Calculated properties

## TiNiSi-type MnCoGe, (0 0 1) surface, t_film = 10.5 Å
PBEsol+DMFT results
long-time d-shell moment in the paramagnet (maximum over sites): 3.308 μ_B
instantaneous d-shell moment (maximum over sites): 3.510 μ_B

## orthorhombic Ta₃Nb₄N₇ (space group No. 38)
PBEsol+DMFT results
long-time d-shell moment in the paramagnet (maximum over sites): 0.045 μ_B
instantaneous d-shell moment (maximum over sites): 1.570 μ_B

## hexagonal Mn₅Co (space group No. 189), (101̄0) surface, t_film = 11.1 Å
PBEsol+DMFT results
long-time d-shell moment in the paramagnet (maximum over sites): 3.474 μ_B
instantaneous d-shell moment (maximum over sites): 3.642 μ_B

## PtPd6Ag2 (space group C2/m)
PBEsol+DMFT results
long-time d-shell moment in the paramagnet (maximum over sites): 0.088 μ_B
instantaneous d-shell moment (maximum over sites): 0.726 μ_B
mass enhancement m*/m: 1.109

## rhombohedral Sc₂Ru₃Co (space group No. 166), Au-for-Co substitution, site fraction 1/4
PBEsol+DMFT results
long-time d-shell moment in the paramagnet (maximum over sites): 0.339 μ_B
instantaneous d-shell moment (maximum over sites): 1.538 μ_B

## cubic ScRhPtZn (space group No. 216)
PBEsol+DMFT results
long-time d-shell moment in the paramagnet (maximum over sites): 0.056 μ_B
instantaneous d-shell moment (maximum over sites): 1.121 μ_B
mass enhancement m*/m: 1.057

## ZrTiN (space group Pmmn), Hf substituting for Zr, 25% Hf
PBEsol+DMFT results
long-time d-shell moment in the paramagnet (maximum over sites): 0.083 μ_B
instantaneous d-shell moment (maximum over sites): 1.468 μ_B

## cubic Fe₂GaAl (space group No. 225), neutral Fe antisite on the Al site, 32-site supercell
PBEsol+DMFT results
long-time d-shell moment in the paramagnet (maximum over sites): 2.186 μ_B
instantaneous d-shell moment (maximum over sites): 2.519 μ_B